Simulation summary

Task: estimate the r2SCAN+rVV10 result for MoO2Br2 adsorbed on a full inhibitor layer of bis(dimethylamino)dimethylsilane (bound by SiMe2(NMe2)2 → SiC4H12N* + C2H6N*; 1.3 per nm²), less one molecule per cell, on pristine W(110) (simulation cell cross-section 1.48 nm²).
Answer: shortest distance from the molecule's O to the surface's W 2.08 Å, shortest distance from the molecule's Mo to the surface's W 2.54 Å, height of the precursor's Mo above the undisturbed layer's top heavy atom -1.3 Å and net Bader charge of the adsorbed molecule -1.73 e

Task: estimate the transition-state theory on rev-vdW-DF2//r2SCAN+rVV10 result for the reaction C5H13O3Si* + H2 → C5H14O3Si + H* at a full inhibitor layer of trimethoxy(propyl)silane (bound by Si(nPr)(OMe)3 + H* → SiC5H13O2* + CH4O; 1.8 per nm²) on TiN(111), with a full layer of O in the places of the next N, and H on one O in three (1.62 nm² cell, gas at 10 Pa) (remark: r2SCAN+rVV10 missed its lab check on layers' densities and losses).
Answer: Arrhenius activation energy of the reaction from the adsorbed state (250 °C) 2.50 eV, log10 of the rate constant of the reaction from the adsorbed state in s⁻¹ (250 °C) -13.5, log10 of the reverse rate constant in s⁻¹ (250 °C) 1.1, Arrhenius activation energy of desorption of the gaseous product (250 °C) 1.05 eV, log10 of the rate constant of desorption of the gaseous product in s⁻¹ (250 °C) 9.4 and log10 of the reaction probability per collision (250 °C) -26.3

Q: What does transition-state theory on r2SCAN+rVV10 give for the reaction O-[C10H23Si]* + Hf(NMe2)4 → O-Hf(NMe2)3* + [C10H23Si]NMe2 (Hf(NMe2)4 = tetrakis(dimethylamido)hafnium) at a full inhibitor layer of (dimethylamino)dimethyl(octyl)silane (bound by SiMe2(nOct)(NMe2) + H* → SiC10H23* + C2H7N; 2.8 per nm²), less one molecule per cell, on OH-terminated amorphous SiO2 (4.1 OH nm⁻²) (lateral cell area 1.45 nm², under 10 Pa of gas) (remark: not checked against measurements; a higher saddle may lie on the way; an unconfirmed saddle; one patch of a glass that a learned potential made; other bonds change too; the reference layer relaxed to a lower form; the separated products may be too high; the slab has a lower form; with estimated vibrations)?
A: The log10 of the net rate per site in s⁻¹, ignoring competing reactions (150 °C) is -26.0, the log10 of the net rate per site in s⁻¹, ignoring competing reactions (250 °C) is -22.2 and the log10 of the net rate per site in s⁻¹, ignoring competing reactions (350 °C) is -19.7.

Q: What does optB88-vdW//r2SCAN+rVV10 give for the reaction O-H* + Ru(dmpd)2 → O-Ru(dmpd)* + Hdmpd (Ru(dmpd)2 = bis(2,4-dimethylpentadienyl)ruthenium) on OH-terminated amorphous TiO2 (4.1 OH nm⁻²) (simulation cell cross-section 1.46 nm²) (remark: not checked against measurements; one patch of a glass that a learned potential made)?
A: The reaction energy (from the separated reactants to the separated products, with the surface annealed) is 0.09 eV.

Task: estimate the r2SCAN+rVV10 result for tetraisopropoxohafnium adsorbed on a full inhibitor layer of aniline (bound by aniline + OH* → C6H6N* + H2O; 4.2 per nm²) on OH-terminated amorphous HfO2 (6.7 OH nm⁻²) (simulation cell cross-section 1.19 nm²) (remark: crowded by its periodic images; one patch of a glass that a learned potential made).
Answer: shortest distance from the molecule's Hf to an inhibitor's H 3.03 Å, height of the precursor's Hf above the undisturbed layer's top heavy atom 1.1 Å and net Bader charge of the adsorbed molecule -0.01 e

Task: estimate the transition-state theory on rev-vdW-DF2//r2SCAN+rVV10 result for H2O adsorbed on a full inhibitor layer of 3-hexyne (bound by hexyne + H* → C6H11*; 2.7 per nm²) on amorphous MoO3 with 4.1 OH per nm² (a model of molybdenum's native oxide) (1.46 nm² cell, gas at 10 Pa) (remark: r2SCAN+rVV10 missed its lab check on layers' densities and losses; one patch of a glass that a learned potential made).
Answer: log10 of the equilibrium fractional coverage by the intact molecule, ignoring reactions (250 °C) -5.1

Q: What does transition-state theory on optB88-vdW//r2SCAN+rVV10 give for the reaction Ru(chd)(CO)3 → Ru(CO)3* + chd* (Ru(chd)(CO)3 = tricarbonyl(1,3-cyclohexadiene)ruthenium) at a full inhibitor layer of aniline (bound by aniline → C6H6N* + ½ H2; 5.4 per nm²) on bare Cu(111) (1.48 nm² cell, gas at 10 Pa) (remark: not checked against measurements; a surface atom is drawn up, over an unknown barrier; from a constrained structure, not a true saddle; the final products' energy is unknown; with estimated vibrations)?
A: The log10 of the net rate per site in s⁻¹, ignoring competing reactions (150 °C) is -30.2, the log10 of the net rate per site in s⁻¹, ignoring competing reactions (250 °C) is -24.5 and the log10 of the net rate per site in s⁻¹, ignoring competing reactions (350 °C) is -20.5.

Task: estimate the transition-state theory on optB88-vdW//r2SCAN+rVV10 result for the reaction O-H* + ZnEt2 → O-ZnEt* + C2H6 (ZnEt2 = diethylzinc) at a full inhibitor layer of (dimethylamino)trimethylsilane (bound by SiMe3(NMe2) + H* → SiC3H9* + C2H7N; 2.7 per nm²), less one molecule per cell, on OH-terminated amorphous Al2O3 (7.2 OH nm⁻²) (lateral cell area 1.11 nm², under 10 Pa of gas) (remark: not checked against measurements; one patch of a glass that a learned potential made; the slab has a lower form; with estimated vibrations).
Answer: log10 of the net rate per site in s⁻¹, ignoring competing reactions (150 °C) 4.4, log10 of the net rate per site in s⁻¹, ignoring competing reactions (250 °C) 4.3 and log10 of the net rate per site in s⁻¹, ignoring competing reactions (350 °C) 4.3

Q: What does RPBE//r2SCAN+rVV10 give for the reaction C8H18O3P* + H2O → OctPO3H2 + OH* at a full inhibitor layer of octylphosphonic acid (bound by OctPO3H2 → PC8H18O3* + ½ H2; 5.7 per nm²) on pristine Ru(0001) (simulation cell cross-section 1.57 nm²) (remark: r2SCAN+rVV10 missed its lab check on layers' densities and losses; a higher saddle may lie on the way; includes a rearrangement of the surface; other bonds change too)?
A: The activation barrier (from the adsorbed state) is 3.83 eV.

Task: estimate the transition-state theory on rev-vdW-DF2//r2SCAN+rVV10 result for the reaction [C4H9S]* + Ru(tmm)(CO)3 → [C4H9S]Ru(tmm)(CO)2* + CO (Ru(tmm)(CO)3 = tricarbonyl(trimethylenemethane)ruthenium) at a full inhibitor layer of butanethiol (bound by BuSH → C4H9S* + ½ H2; 5.0 per nm²) on Mo(110) with a (2×1) array of threefold-coordinated O adatoms at a coverage of 0.5 ML (lateral cell area 1.82 nm², under 10 Pa of gas) (remark: not checked against measurements; from a constrained structure, not a true saddle; with estimated vibrations).
Answer: log10 of the rate constant of the reaction from the adsorbed state in s⁻¹ (250 °C) -20.3

Task: estimate the optB88-vdW//r2SCAN+rVV10 result for the reaction Ru(EtCp)2 → C14H17Ru* + H* (by C-H scission, and then H2O leaves to the gas; Ru(EtCp)2 = bis(ethylcyclopentadienyl)ruthenium) at a full inhibitor layer of 3-hexyne (bound by hexyne + H* → C6H11*; 2.8 per nm²) on wurtzite CoO(0001) with 5.7 bridging OH per nm² (a model of cobalt's native oxide) (1.40 nm² cell) (remark: not checked against measurements; from a constrained structure, not a true saddle; the highest top is that of the by-product's leaving; the true top may be higher; this method nearly closes the oxide's gap).
Answer: transition-state energy (relative to the separated reactants) 1.88 eV, activation barrier (from the adsorbed state) 2.75 eV and energy of an earlier top, at which the bonds change (relative to the separated reactants) 1.83 eV

Q: What does optB88-vdW//r2SCAN+rVV10 give for the reaction O-H* + MoO2Cl2 → O-MoO2Cl* + HCl on Si0.5Ge0.5(100), with OH on each dimer's Si and H on its Ge, on alternate sides of the row (1.22 nm² cell) (remark: r2SCAN+rVV10 missed its lab check on barriers; a lower, reacted state exists; one random arrangement of the alloy)?
A: The activation barrier (from the adsorbed state) is 0.63 eV.

Q: What does transition-state theory on rev-vdW-DF2//r2SCAN+rVV10 give for the reaction Ru(chd)(CO)2* + H2 → Ru(chd)(CO)2(H2) (which leaves the surface) on a-Ta2O5:OH (4.7 per nm²) with Ru(chd)(CO)2* from the Ru(chd)(CO)3 → Ru(chd)(CO)2* + CO step (lateral cell area 1.27 nm², under 10 Pa of gas) (remark: not checked against measurements; one patch of a glass that a learned potential made; the precursor's own reaction is doubtful; the slab has a lower form)?
A: The Arrhenius activation energy of desorption of the gaseous product (250 °C) is 0.71 eV and the log10 of the rate constant of desorption of the gaseous product in s⁻¹ (250 °C) is 11.0.